Simulation summary

[PBE] CdZn3BeS5 (space group P1): mass density = 4.00 g/cc, signed distance to the hull of all other phases (positive above) = 22 meV per atom, cohesive energy (E_coh) = 3.13 eV/atom
[r²SCAN] B1 N3 O1 Si2 (space group #155): B0 = 205 GPa, shear modulus = 82 GPa, modulus of elasticity = 218 GPa
[PBEsol] Al1 Pt1 Sc1 (space group #62): mass density = 8.60 g/cc, density of states at the Fermi energy = 0.47 per eV per atom
[r2SCAN+U+rVV10] Cl3 Cs1 Ti1 (space group #194): mass density = 3.41 g/cc, signed distance to the hull of all other phases (positive above) = -68 meV per atom